Calculated properties

Q: What does r2SCAN give for Sn substituting for Al (site 2 of 2) in In3Al2Sb5 (R3m) (1 in 8)?
A: The calculated occupied-unoccupied gap is 0.000 eV.